Computed values

The reaction O-Ga(NMe2)2* + H2O → O-Ga(NMe2)(OH)* + HNMe2 (co-reactant's ligand exchange; following O-H* + Ga(NMe2)3 → O-Ga(NMe2)2* + HNMe2; the grafted Ga is bonded to one O and one OH of the surface) on α-cristobalite SiO2(101) slab with 4.9 single Si–OH groups per square nanometer of surface (1.63 nm² surface cell) was studied in HSE06-D3(BJ)//r2SCAN+rVV10 with a ωB97M-V cluster correction (remark: not checked against measurements), where its pre-reaction adsorption energy (negative = energetically favorable) equals -0.86 eV, its reaction energy from separated reactants to separated products equals -0.21 eV, its pre-desorption reaction energy E_rxn (vs. separated reactants) equals -1.46 eV and its desorption energy E_des of the gaseous product equals 1.24 eV.